optB88-vdW//rev-vdW-DF2 run on H-loss step SiH3Br* → SiH2Br* + H* on the ScSi(010) slab (Sc/Si-terminated, bulk cell edges c < a < b) (remark: not checked against measurements; a bond is so stretched that an adsorbate may be little more than its pieces) finished: energy of reaction with all species adsorbed separately = -0.68 eV
PBE0-D3(BJ)//ωB97X-D3(BJ) run on gas-phase ligand exchange Ti(CH3)CpCl2 + Al(CH3)3 → Ti(CH3)2CpCl + Al(CH3)2Cl (remark: not checked against measurements) finished: H(TS) − ΣH(isolated starting reactants) at 298 K for step 2 of 2 on the singlet path = -1.1 kJ/mol